Calculated properties

Task: estimate the DFT (r2SCAN) result for the Mg<sub>Na</sub> defect in NaO<sub>4</sub>I (space group C2/c) (1 in 4).
Answer: a 7.246 Å, cell parameter along the b axis 11.85 Å, c 5.165 Å, average distance from the impurity site to the 8 nearest atoms 2.348 Å and change in cell volume per atom -5.036 %

Task: estimate the hybrid DFT (HSE06) result for the InAlAsSb (110) surface (space group Pmn2<sub>1</sub>) (15.0 Å film).
Answer: theoretical E<sub>g</sub>^dir 1.527 eV